Calculated properties

Crystal	Space group	Method	Result
C9H14Cl6N2O4	#4	r²SCAN+rVV10	2p-projected electron count per N site in the occupied bands 3.7; N 2p-band center vs. VBM (occupied states) -6.71 eV; 3p-projected electron count per Cl site in the occupied bands 5.1; Cl 3p-band center vs. VBM (occupied states) -2.51 eV
AgAl2	P-3m1	r2SCAN	4d-projected electron count per Ag site in the occupied bands 9.7; band center ε_4d − EF of occupied Ag states -5.81 eV; 3p-projected electron count per Al site in the occupied bands 2.2; band center ε_3p − EF of occupied Al states -4.28 eV
NiPdAuIn	#216	r2SCAN	3d-projected electron count per Ni site in the occupied bands 9.0; band center ε_3d − EF of occupied Ni states -1.23 eV; 4d-projected electron count per Pd site in the occupied bands 9.4; band center ε_4d − EF of occupied Pd states -3.11 eV; 5d-projected electron count per Au site in the occupied bands 9.7; band center ε_5d − EF of occupied Au states -4.69 eV
SnGe4O9	C2	r2SCAN	5s-projected electron count per Sn site in the occupied bands 1.8; Sn 5s-band center vs. VBM (occupied states) -3.15 eV; 5p-projected electron count per Sn site in the occupied bands 0.9; Sn 5p-band center vs. VBM (occupied states) -3.30 eV; 4s-projected electron count per Ge site in the occupied bands 0.6; Ge 4s-band center vs. VBM (occupied states) -8.27 eV